{"compound": "Ag2MgC2O6", "space_group": "R-3, rhombohedral", "method": "PW91", "remark": "doubtful: it includes the strain energy of another functional's geometry", "E_form [eV/atom]": -1.33}